[GGA-PBEsol] Pd2GaSb in Pmn21, (100) surface, 5.6 Å film: DOS within ~0.2 eV of EF = 0.558 states/eV per atom
[GGA-PBEsol] BaCaHfSnO6 in I-4: E_form = -2.8 eV per atom
[GGA-PBE] HfZr2CN2 in Imm2, no. 44, (010) surface plane, 9.2 Å thick film: mean nearest-neighbour distance = 2.209 Å, film thickness (nucleus to nucleus) = 6.993 Å, shortest interatomic distance = 2.100 Å
[RPBE] Re2RuPtSi2 in Pmn21, (100) surface, 7.9 Å film: workfunction = 4.8 eV
[HSE06@PBE] As2Se3 in C2/m, no. 12, ultrathin sheet, 1 monolayer: calculated minimum vertical band gap = 1.397 eV [experimental value: bulk As2Se3 (phase not stated): smallest direct gap 2.0 eV (single crystal, 300 K, optical absorption)]
[GGA-PBEsol] MoO2Br2, Cl(O) center (site 2 of 2) in a sheet, 25% Cl doping: CBM depth below vacuum = 5.6 eV
[HSE06@PBE] baddeleyite-type TaNO, (010) surface plane, 10.1 Å thick film: IP = 4.0 eV
[GGA-PBE] Pt3Au2Cu, (100) film, about 9 Å thick (on the ordered crystal's own axes): calculated bandgap energy = 0.0 eV